We ran r²SCAN, harmonic on BeCdSi$_{2}$As$_{4}$ (I$\bar{4}$) and found that its min ω$_{opt}$(Γ) (r2SCAN, < 0 if imaginary) is 78 1/cm, its r2SCAN frequency of the highest-lying Γ phonon before the LO-TO correction is 472 1/cm, its r2SCAN minimum phonon frequency ω$_{min}$ over cell-doubling modes (< 0 if imaginary) is 56 1/cm, its most negative vibrational frequency with the r2SCAN meta-GGA (0 if all frequencies are real) is 0 1/cm, its phonon cutoff frequency from r2SCAN is 478 1/cm and its average phonon frequency ⟨ω⟩ calculated with r2SCAN is 242 1/cm.
We ran r²SCAN, harmonic on Ca$_{2}$Rh (Fm$\bar{3}$m) and found that its min ω$_{opt}$(Γ) (r2SCAN, < 0 if imaginary) is 131 1/cm, its r2SCAN frequency of the highest-lying Γ phonon before the LO-TO correction is 199 1/cm, its r2SCAN minimum phonon frequency ω$_{min}$ over cell-doubling modes (< 0 if imaginary) is 6 1/cm, its most negative vibrational frequency with the r2SCAN meta-GGA (0 if all frequencies are real) is 0 1/cm, its phonon cutoff frequency from r2SCAN is 230 1/cm and its average phonon frequency ⟨ω⟩ calculated with r2SCAN is 124 1/cm.
When OsAsSe (P2$_{1}$/c) is calculated with r²SCAN, harmonic, the min ω$_{opt}$(Γ) (r2SCAN, < 0 if imaginary) is 117 1/cm, the r2SCAN frequency of the highest-lying Γ phonon before the LO-TO correction is 310 1/cm, the r2SCAN minimum phonon frequency ω$_{min}$ over cell-doubling modes (< 0 if imaginary) is 75 1/cm, the most negative vibrational frequency with the r2SCAN meta-GGA (0 if all frequencies are real) is 0 1/cm, the phonon cutoff frequency from r2SCAN is 310 1/cm and the average phonon frequency ⟨ω⟩ calculated with r2SCAN is 202 1/cm.
We ran r²SCAN+rVV10, harmonic on RuW$_{7}$S$_{16}$ (Cm) (remark: relaxed again to a volume 8% larger than its try's) and found that its min ω$_{opt}$(Γ) (r2SCAN, < 0 if imaginary) is 24 1/cm, its r2SCAN frequency of the highest-lying Γ phonon before the LO-TO correction is 439 1/cm, its r2SCAN minimum phonon frequency ω$_{min}$ over cell-doubling modes (< 0 if imaginary) is 16 1/cm, its most negative vibrational frequency with the r2SCAN meta-GGA (0 if all frequencies are real) is 0 1/cm, its phonon cutoff frequency from r2SCAN is 439 1/cm and its average phonon frequency ⟨ω⟩ calculated with r2SCAN is 278 1/cm.
We ran r²SCAN, harmonic on Pd$_{2}$Bi (I4/mmm) and found that its min ω$_{opt}$(Γ) (r2SCAN, < 0 if imaginary) is 78 1/cm, its r2SCAN frequency of the highest-lying Γ phonon before the LO-TO correction is 151 1/cm, its r2SCAN minimum phonon frequency ω$_{min}$ over cell-doubling modes (< 0 if imaginary) is -13 1/cm, its most negative vibrational frequency with the r2SCAN meta-GGA (0 if all frequencies are real) is -18 1/cm and its phonon cutoff frequency from r2SCAN is 161 1/cm.
We ran r²SCAN+rVV10, harmonic on ScAsS (P4/nmm) and found that its min ω$_{opt}$(Γ) (r2SCAN, < 0 if imaginary) is -225 1/cm, its r2SCAN frequency of the highest-lying Γ phonon before the LO-TO correction is 285 1/cm, its r2SCAN minimum phonon frequency ω$_{min}$ over cell-doubling modes (< 0 if imaginary) is -229 1/cm, its most negative vibrational frequency with the r2SCAN meta-GGA (0 if all frequencies are real) is -229 1/cm and its phonon cutoff frequency from r2SCAN is 314 1/cm.
We ran r²SCAN, harmonic on HfZrC (Imma) and found that its min ω$_{opt}$(Γ) (r2SCAN, < 0 if imaginary) is 126 1/cm, its r2SCAN frequency of the highest-lying Γ phonon before the LO-TO correction is 642 1/cm, its r2SCAN minimum phonon frequency ω$_{min}$ over cell-doubling modes (< 0 if imaginary) is 63 1/cm, its most negative vibrational frequency with the r2SCAN meta-GGA (0 if all frequencies are real) is 0 1/cm, its phonon cutoff frequency from r2SCAN is 642 1/cm and its average phonon frequency ⟨ω⟩ calculated with r2SCAN is 295 1/cm.
When Mg$_{4}$TiN$_{4}$ (P$\bar{1}$) is calculated with r²SCAN, harmonic, the min ω$_{opt}$(Γ) (r2SCAN, < 0 if imaginary) is 167 1/cm, the r2SCAN frequency of the highest-lying Γ phonon before the LO-TO correction is 788 1/cm, the r2SCAN minimum phonon frequency ω$_{min}$ over cell-doubling modes (< 0 if imaginary) is 74 1/cm, the most negative vibrational frequency with the r2SCAN meta-GGA (0 if all frequencies are real) is 0 1/cm, the phonon cutoff frequency from r2SCAN is 823 1/cm and the average phonon frequency ⟨ω⟩ calculated with r2SCAN is 401 1/cm.